formula & symmetry & method & remark & calculated smallest valence-to-conduction band gap at the same k-point [eV] \\
\hline
monoclinic CdGeSe$_{4}$SnZn & Pm, #6 & evGW0@r2SCAN & doubtful: differences from other cells or methods may come from unequal k-meshes, smearings or other settings & 1.666 \\